DFT results

Within r²SCAN molecular dynamics, the recoil ejection of N from the surface of TiN(111), with a full layer of O in the places of the next N (T = 0 K, cell area A = 0.93 nm², E_recoil = 18.31 eV, outward and ⊥ surface, N bound to 6 substrate Ti atoms, height −2.18 Å relative to the topmost atom, single trajectory) is found to have a N kinetic energy perpendicular to the surface at 3.46 fs of 15.97 eV, a N kinetic energy perpendicular to the surface at 7.37 fs of 11.03 eV, a N kinetic energy perpendicular to the surface at 11.29 fs of 8.00 eV, a N kinetic energy perpendicular to the surface at 16.64 fs of 6.91 eV, a N kinetic energy perpendicular to the surface at 22.4 fs of 5.34 eV and a N kinetic energy perpendicular to the surface at 28.17 fs of 3.24 eV.